Calculated properties

r2SCAN+rVV10 gives C8H5ClN2O (P21/c) a me* along b of 1.8 m_0 and an electron effective mass me* along the a direction of 3.1 m_0.